TiCuAl₆ [P4/mmm, tetragonal] by rMS-RPBEl => calculated VBM–CBM gap 0.00 eV